Q: What does PBEsol give for a 2D slab of ordered TaTe0.5S1.5?
A: The work function Φ is 5.40 eV.